DFT results

formula	system	theory	shortest Ti(adsorbate)-Rh(surface) bond length [Å]
Ti(OMe)4 adsorbed on bare Rh(111)	associative (non-dissociative) adsorption at 1.01 nm⁻²	rev-vdW-DF2	2.40